First-principles data

With DFT-r2SCAN, we obtain for LaRhPdAl<sub>2</sub> [P4/nmm] an interband ε2 (3 eV) of 11 and an interband ε2 (5 eV) of 6.0. With DFT-r2SCAN, we obtain for Mg<sub>2</sub>ZrTa<sub>3</sub>N<sub>6</sub> [C2/m] an interband ε2 (3 eV) of 6.3 and an interband ε2 (5 eV) of 3.1. Calculations on Fr2Te2Se3 [C2/m] with r2SCAN+rVV10 yield an interband ε2 (3 eV) of 6.1 and an interband ε2 (5 eV) of 2.3. Calculations on Ca<sub>3</sub>Rh<sub>7</sub>Ga<sub>2</sub> [R-3m] with DFT-r2SCAN yield an interband ε2 (0.5 eV) of 85, an interband ε2 (0.75 eV) of 66, an interband ε2 (1 eV) of 63, an interband ε2 (1.25 eV) of 53, an interband ε2 (1.5 eV) of 42 and an interband ε2 (2 eV) of 21. Calculations on scandium monoxide (ScO) [P6<sub>3</sub>/m] with DFT-r2SCAN yield an interband ε2 (0.5 eV) of 3.0, an interband ε2 (0.75 eV) of 6.5, an interband ε2 (1 eV) of 7.6, an interband ε2 (1.25 eV) of 8.9, an interband ε2 (1.5 eV) of 5.1 and an interband ε2 (2 eV) of 6.7. With DFT-r2SCAN, we obtain for Ni<sub>2</sub>PdZn<sub>8</sub> [C2/m] an interband ε2 (0.5 eV) of 82, an interband ε2 (0.75 eV) of 47, an interband ε2 (1 eV) of 28, an interband ε2 (1.25 eV) of 20, an interband ε2 (1.5 eV) of 15 and an interband ε2 (2 eV) of 17. Calculations on Mg<sub>6</sub>Pd<sub>2</sub>Pt [P-3m1] with DFT-r2SCAN yield an interband ε2 (0.5 eV) of 55, an interband ε2 (0.75 eV) of 58, an interband ε2 (1 eV) of 26, an interband ε2 (1.25 eV) of 17, an interband ε2 (1.5 eV) of 11 and an interband ε2 (2 eV) of 11. Calculations on YbRh2SiP [I4mm] with DFT-r2SCAN yield an interband ε2 (3 eV) of 10 and an interband ε2 (5 eV) of 6.1.